Calculated properties

LAK on r2SCAN geometries run on a-InGaZnO (In:Ga:Zn = 2:1:3), Zn atom (neighbours O at 1.96, 1.98, 2.14 and 2.37 Å; H at 1.61 Å; nearest metal Ga at 2.65 Å; 1.61 Å from the defect) at an O vacancy holding one H (charge -1; as H on metal; the missing O was bonded to 2 In, 1 Ga and 1 Zn; nearest metals In at 1.8 Å, In at 2.2 Å, Ga at 2.4 Å, Zn at 2.8 Å and Zn at 3.4 Å) (remark: such values missed their lab check; a learned potential made the glass; it may ionize in a larger cell; metals trap two of the electrons, and in HSE06 such forms are almost never as stable as charge +1; includes a lasting rearrangement of the glass) finished: ⁶⁷Zn C_Q = 34.8 MHz, η (EFG) = 0.15
HSE06 on r2SCAN geometries run on gallium zinc oxide (amorphous, 1 Ga per 5 Zn), Zn atom (bonded to 4 O; 3.10 Å from the defect) at an O vacancy holding two H (charge +2; as one H on metal and a hydroxyl; the missing O was bonded to 1 Ga and 3 Zn; nearest metals Ga at 1.8 Å, Zn at 1.9 Å, Zn at 2.5 Å, Ga at 3.2 Å and Zn at 3.2 Å) (remark: such values missed their lab check; a learned potential made the glass) finished: ⁶⁷Zn C_Q = 35.2 MHz